Formula  Space group  Case  Functional  Remark  Result  measured
cubic Au  Fm-3m, No. 225  -  r²SCAN+rVV10  -  near-Fermi-level density of states (DOS, window half-width ≈ 0.2 eV) 0.270 states/eV per atom; Fermi-surface average of vF 14.18 10⁵ m/s; modulus of rigidity (Hill average) 20.69 GPa; polycrystalline Young's modulus (Hill) 59.59 GPa; elastic constant C11 181.6 GPa; elastic constant C12 157.9 GPa  shear modulus 27 GPa (polycrystal, pure, annealed), Young's modulus 78 GPa (fcc), C11 191 GPa (cubic, single crystal, 298 K, adiabatic), C12 157 GPa (single crystal, 298 K, adiabatic)
orthorhombic ordered Sn0.5Ge0.5Se2  Cmmm, No. 65  -  PBEsol  -  near-Fermi-level density of states (DOS, window half-width ≈ 0.2 eV) 0.458 states/eV per atom  -
MnP-type PdSi  -  -  PBE  -  near-Fermi-level density of states (DOS, window half-width ≈ 0.2 eV) 0.289 states/eV per atom  -
GaSb  P4/mmm  at 1.5 GPa  PBE  -  near-Fermi-level density of states (DOS, window half-width ≈ 0.2 eV) 0.468 states/eV per atom  -
HfNiSi2  P4/mmm  -  PBEsol  -  near-Fermi-level density of states (DOS, window half-width ≈ 0.2 eV) 0.453 states/eV per atom; Fermi-surface average of vF 5.199 10⁵ m/s  -
hcp Re  -  at 10 GPa  PBE  -  near-Fermi-level density of states (DOS, window half-width ≈ 0.2 eV) 0.827 states/eV per atom; Fermi-surface average of vF 5.697 10⁵ m/s  -
trigonal Cr3Re7  P3m1, No. 156  -  PBEsol  -  near-Fermi-level density of states (DOS, window half-width ≈ 0.2 eV) 1.140 states/eV per atom  -
SnSSe  -  two-dimensional (2D) nanosheet, on the lattice of WSSe  PBE  -  near-Fermi-level density of states (DOS, window half-width ≈ 0.2 eV) 0.634 states/eV per atom  -
orthorhombic In3Sn2  Fmmm, No. 69  +2.4% biaxial strain in the (001) plane  PBE+D3(BJ)  -  near-Fermi-level density of states (DOS, window half-width ≈ 0.2 eV) 0.506 states/eV per atom  -
tetragonal PtPd3CuAl3  P4mm, No. 99  -3.6% biaxial strain in the (100) plane  PBE  -  near-Fermi-level density of states (DOS, window half-width ≈ 0.2 eV) 0.407 states/eV per atom; mean in-plane stress σ∥ (positive = tensile) -1.244 GPa  -
hexagonal MoReS4  P-6m2, No. 187  at 1 GPa  optB88-vdW  -  near-Fermi-level density of states (DOS, window half-width ≈ 0.2 eV) 0.643 states/eV per atom  -
orthorhombic NbWS4  Cmmm, No. 65  -  PBE  -  near-Fermi-level density of states (DOS, window half-width ≈ 0.2 eV) 0.654 states/eV per atom  -
ZrV3N4  R-3m  at 2 GPa  SCAN  doubtful  near-Fermi-level density of states (DOS, window half-width ≈ 0.2 eV) 0.708 states/eV per atom  -
PtPd2NiGe4  Pm  -  PBE  -  near-Fermi-level density of states (DOS, window half-width ≈ 0.2 eV) 0.323 states/eV per atom  -
tetragonal Li2BC2  I4/mmm, No. 139  -  PBE  -  near-Fermi-level density of states (DOS, window half-width ≈ 0.2 eV) 0.285 states/eV per atom  -
rhombohedral SbFeNi2O6  R3, No. 146  -2% biaxial strain in the (0001) plane  PBE  doubtful  near-Fermi-level density of states (DOS, window half-width ≈ 0.2 eV) 0.257 states/eV per atom; DOS spin polarization near EF -98.85 %; strain-induced change in total energy 8.603 meV per atom  -